First-principles data

At the optPBE-vdW level, Ta2Ni3Rh [Amm2, orthorhombic] (remark: doubtful: the cell and its end members may not have kept one structure) shows an energy of mixing from TaRh2 and TaNi2 in the Immm structure of -11.86 meV/atom.
According to rVV10, an isolated sheet of Zr2VSe6 [R-3, rhombohedral] (1-layer slab) has a work function of 5.69 eV.